DFT results

* P63/mmc AuSn(0001) on I-42d CuAlS2(110): r²SCAN+rVV10 shortest interatomic distance across the interface 2.44 Å, interfacial dipole -0.814 eV
* TaO₂(100)/CuCrO₂(11-20) interface: r²SCAN+rVV10 shortest interatomic distance across the interface 1.91 Å, interfacial dipole 0.562 eV